Computed values

We ran PBE0@PBE on WSO6 [R-3] and found that its computed band gap is 4.27 eV. We ran PBEsol on MgCdSSe [No. 160] and found that its computed band gap is 1.29 eV. We ran B3LYP on TiHfSrBaO$_6$ [No. 25] and found that its computed band gap is 4.34 eV. Measurements on Al2S3 (P61) find a band gap of 4.1 eV. We ran HSE06@PBE on Al$_2$S$_3$ (aluminum sulfide) [No. 167] and found that its computed band gap is 3.39 eV. When Ge$_2$N$_2$O [No. 44] is calculated with PBE, the computed band gap is 2.47 eV. When NaLaZr$_2$O$_6$ (sodium lanthanum zirconium oxide) [No. 44] is calculated with LDA, the computed band gap is 3.75 eV. We ran PBE on the (110) surface of TiNb [I41/amd] (9.1 Å film) and found that its computed band gap is 0.00 eV. When TiGe$_2$O$_6$ [No. 5] is calculated with HSE06, the computed band gap is 6.00 eV.